Formula & Space group & Theory & Remark & Calculated smallest direct gap [eV] \\
\hline
rhombohedral Sn$_2$CdZnO$_6$ & No. 146 & GGA-PBE & doubtful & 1.172 \\